At the DFT (PBEsol) level, the manganese niobium silicide MnNbSi2 (No. 4) shows a net magnetic moment of 0.26 μB/atom.

At the r2SCAN meta-GGA level, the (11-20) surface of FeMnSSe (R3m) (7.0 Å film) shows a net magnetic moment of 1.71 μB/atom.

According to DFT (PBE), the (100) CuCsCl2Br surface (No. 63) (10.8 Å thick layer) has a net magnetic moment of 0.13 μB/atom.

According to DFT-LDA, the (0001) alpha-cobalt surface (14.1 Å thick layer) has a net magnetic moment of 1.58 μB/atom.

At the HSEsol level, manganese phosphorus triselenide (No. 148) (remark: not the ground state) shows a net magnetic moment of 1.00 μB/atom.

According to revPBE, Fe2CoPt3Ni2 (R3m) has a net magnetic moment of 1.20 μB/atom.

At the DFT (PBEsol) level, a slab model of the (001) surface of indium (about 13 Å thick, with titanium in place of the outermost indium) shows a net magnetic moment of 0.42 μB/atom.

According to DFT (PBEsol), the (110) intermetallic CoPtPdNi surface (No. 99) (5.6 Å thick layer) has a net magnetic moment of 0.90 μB/atom.

According to DFT (PBEsol), the iron nickel phosphide FeNiP4 (No. 10) has a net magnetic moment of 0.09 μB/atom.

According to PW91, the (110) surface of L10 MnGa (P4/mmm) (11.3 Å film) has a net magnetic moment of 1.21 μB/atom.

According to DFT-LDA, the (100) rutile vanadium dioxide surface (No. 136) (11.5 Å thick layer) has a net magnetic moment of 0.33 μB/atom.

At the DFT (PBEsol) level, the (110) intermetallic NiCu surface (No. 129) (5.3 Å thick layer) (remark: doubtful) shows a net magnetic moment of 0.26 μB/atom.

According to DFT (PBEsol), the (0001) corundum vanadium sesquioxide surface (4.7 Å thick layer) has a net magnetic moment of 0.78 μB/atom.

At the DFT (PBE) level, the (11-20) surface of NiAs-type CrSb (P63/mmc) (8.0 Å film) shows a net magnetic moment of 1.50 μB/atom.

At the r2SCAN+rVV10 level, the (100) surface of vanadium tantalum oxide VTaO4 (No. 119) (7.7 Å thick layer) shows a net magnetic moment of 0.33 μB/atom.

At the DFT (PBEsol) level, an ultrathin sheet of Mn2AsPS6 shows a net magnetic moment of 0.40 μB/atom.